Calculated properties

Crystal & Case & Theory & new Si-C bond length in the product [Å] & new H-Si bond length in the product [Å] \\
\hline
otherwise H-covered 4H-SiC(0001) with bilayer steps & reaction SiH2Cl2(g) → SiHCl2* + H* (dissociative adsorption; SiHCl2 goes to the C atom and H to the Si atom) at an atom of a step's edge and a top atom bonded to it (bare C and bare Si), 2.62 nm² cell & r²SCAN+rVV10 & 1.90 & 1.48 \\